| crystal | symmetry | system | functional | result |
|---|---|---|---|---|
| YNiAl4Ga2 | R-3m | - | LDA | theoretical band-gap energy 0.0 eV |
| Mg7S2Se2Te3 | R3m, rhombohedral | under biaxial strain of -0.75% in the (11-20) plane | r²SCAN | average volume per atom 28 Å3/atom |
| VSnS2Se2 | P-3m1 | - | rev-vdW-DF2 | heat of formation -0.6 eV per atom |
| Ba2Pd2TeSeO12 | C2, monoclinic | - | r²SCAN | heat of formation -1.4 eV per atom |
| AgCu2O4 | Imma, orthorhombic | under biaxial strain of -1.5% in the (010) plane | r²SCAN | DOS within ~0.4 eV of EF 0.433 states/eV per atom; energy relative to the unstrained structure 2.919 meV per atom; average of the two in-plane principal stresses (tension taken as positive) -2.170 GPa |
| Sn9Si2C | P3m1, trigonal | -2.4% strain applied along the [1-100] axis | HSE06 | theoretical band-gap energy 0.0 eV |
| Sc2Ag | I4/mmm, tetragonal | - | MACE-MPA-0 (machine-learned potential) | B0 54 GPa |
| Ag2AuIn | P4/mmm, tetragonal | - | PET-OMat-S (machine-learned potential) | average volume per atom 19 Å3/atom |
| ScAsTe | P4/nmm, tetragonal | - | PBEsol | B0 80 GPa |
| AgCrRh2 | P4/mmm, tetragonal | - | PBEsol+DMFT | maximum long-time d-shell magnetic moment in the paramagnetic phase 0.779 μB; maximum instantaneous local moment of a d shell 2.226 μB; mass enhancement factor 1.448 |
| C8H7NSe2 | P21, monoclinic | - | rVV10 | average volume per atom 12 Å3/atom |
| In5Bi3S3 | Pmm2, orthorhombic | - | r²SCAN | mass density 5.534 g/cc; mean nearest-neighbor separation 2.612 Å; unit cell dimension a 4.458 Å; b-axis lattice constant 13.38 Å; length of lattice vector c 6.526 Å; mean distance d_avg of the 4 nearest atoms from the Bi site 2.887 Å |
| Mo4W5 | C2/m, monoclinic | under biaxial strain of -1% in the (001) plane | r²SCAN | first-shell Mo bond distance (max.) 2.756 Å; strain along the (001) plane normal 0.787 % |
| VCo4Ga3 | I4/mmm | - | PBEsol | average volume per atom 11 Å3/atom |
| Hf4Ti2SiGe3 | Amm2 | - | BLYP | DOS within ~0.2 eV of EF 0.920 states/eV per atom |
| Sr3C | Cmme, orthorhombic | using the Ba3C cell parameters | r²SCAN | mean nearest-neighbor separation 2.981 Å; mean distance between the Sr site and its first-shell neighbors 3.853 Å |